Computed values

Calculations on PtCo2Fe (010) [C2/m, no. 12] (3.9 Å film) with DFT (LDA) yield an electronic density of states near the Fermi level (within about 0.2 eV) of 1.283 states/eV per atom, a spin polarization near the Fermi level of -66.01 % and a largest single-site spin moment (m_max) of 2.802 μ_B.
With optB88-vdW, we obtain for a neutral Si-on-Ge antisite defect (Si_{Ge}) (site 2 of 2) in Ge2SiN4 [Cc, no. 9] (28-atom cell, from the pure elements) (remark: doubtful: it includes the strain energy of another functional's geometry) an E_f of -2.6 eV.
With rVV10, we obtain for an atomically thin sheet of TiS2 [P-3m1, no. 164] (2 layers) a WF of 5.9 eV.
Calculations on WSeTe [R3m, no. 160] with PBE+D3(BJ) yield a cell volume per atom of 22 A^3/atom.
Calculations on Pb at the Al position (Pb_{Al}) (next to 8 Al and 4 Ta) in Al6TaTi [P4/mmm, no. 123] (1 in 24) with DFT-r2SCAN yield an electronic density of states near the Fermi level (within about 0.4 eV) of 0.280 states/eV per atom.
Calculations on an atomically thin sheet of ordered W0.5Mo0.5Se2 [Pmma, no. 51] (1 layer) with PBE+D3(BJ) yield an ionisation energy of 5.2 eV.
With DFT-r2SCAN, we obtain for scheelite-type NaO4I (001) [I4_1/a, no. 88] (5.7 Å film) an EA of 5.5 eV.
With DFT-PBE, we obtain for Hg4CdSe4Te [Imm2, no. 44] a cell volume per atom of 32 A^3/atom.
With DFT-PBEsol, we obtain for the (001) surface of TiO2(B) [C2/m, no. 12] (12.5 Å film) a surface energy γ of 0.6 J m⁻². Experiment gives TiO2 (rutile, P42/mnm) a mean surface energy of 2.2 J/m² (surface enthalpy).
With DFT (LDA), we obtain for In2S3 (0001) [R-3c, no. 167] (8.8 Å film) an ionisation energy of 7.0 eV.
With DFT-PBEsol, we obtain for CuO (101) [P4_2/mmc, no. 131] (10.1 Å film) a WF of 5.5 eV. Measurements on CuO (C2/c) find a work function of 5.34 eV (photoemission).
With r²SCAN+rVV10, we obtain for the (110) surface of zinc-blende SiGe [F-43m] (5.9 Å film, hydrogen-capped) an EA of 3.1 eV.